vapor-phase oxidative addition (OA) step RuCl₂(CO)₂ + H₂O → RuH(OH)Cl₂(CO)₂ | r2SCAN-D4//ωB97X-D3(BJ) (remark: the same calculation in ωB97M-V missed its lab check on activation energies) | activation enthalpy at 298 K (from separated reactants, singlet path) 106.6 kJ/mol